DFT results

Compound; Space group; Case; Functional; Remark; Result; measured
CrB-type YGe (1 1 0) surface; No. 63; thickness t = 7.9 Å; r²SCAN; -; "nearest-neighbor distance averaged over all atoms 2.790 Å; film thickness t from the outermost nuclear positions 6.404 Å; shortest interatomic distance 2.673 Å"; -
Fe2ZrO5; Cmcm; -; OFR2; -; maximum spin magnetic moment on a single atom 3.928 Bohr magnetons; -
monoclinic platinum digermanide (PtGe2); No. 14; -; HSE12s; -; calculated E_gap 0.0 eV; PtGe2 (Pnnm): band gap 0 eV (metallic, no gap)
scheelite-type yttrium orthovanadate; -; neutral interstitial O (O_i), 24 atoms per supercell, pure elements as reference; HSE06; doubtful: it includes the strain energy of another functional's geometry; formation energy E_f 2.1 eV; -
monoclinic La3Co2Ni4; No. 12; -; r²SCAN+rVV10; -; cell volume per atom 19 Å³/atom; -
monoclinic NbW3S3Se5; No. 6; neutral S vacancy (VS) (site 3 of 3), 24 atoms per supercell, pure elements as reference; MS-PBEl; doubtful: it includes the strain energy of another functional's geometry; formation energy E_f 3.2 eV; -
Hf2CoGe2; P4/mbm; -; HSE06; -; calculated E_gap 0.0 eV; -
trigonal Sc3AgIn2 (10-10) surface; No. 164; thickness t = 8.5 Å; HSE06; -; calculated E_gap 0.0 eV; -
hexagonal TaRu3 (0001) surface; No. 194; thickness t = 8.7 Å; HSE06; doubtful; density of states within about 0.2 eV of the Fermi energy 0.735 states/eV per atom; -
monoclinic Ni2PtF8 (1 1 0) surface; No. 12; thickness t = 10.8 Å; r²SCAN; not the ground state; E_vac − E_VBM 6.8 eV; -
monoclinic CaPtAl4; No. 11; Pb at the Al position (PbAl) (4-fold site), 1/16 substitution; HSE06; doubtful: it includes the strain energy of another functional's geometry; ΔE_sub 1.4 eV; -
NiCu4Al2; Cm; -; SevenNet-0 (machine-learned potential); -; cell volume per atom 12 Å³/atom; -
hexagonal RbLiCrO4; No. 173; Zn at the Li position (ZnLi), 1/6 substitution; HSE06; doubtful: it includes the strain energy of another functional's geometry; ΔE_sub 2.3 eV; -
cubic CrAl; No. 227; Mn at the Cr position (MnCr), 1/16 substitution; r²SCAN; -; "cell parameter a 6.054 Å; mean dopant–neighbour distance over the 8 closest atoms 2.610 Å; change in cell volume per atom 0.868 %"; -
monoclinic In4NPAs2; No. 6; Sb at the P position (SbP), 1/4 substitution; r²SCAN+D4; -; ΔE_sub 0.9 eV; -
Ca4BiTe2I; I4/mmm; Si substituting for Bi, 1 in 4; HSE06; -; "total spin magnetic moment of the cell 1 Bohr magnetons; maximum spin magnetic moment on a single atom 0.452 Bohr magnetons"; -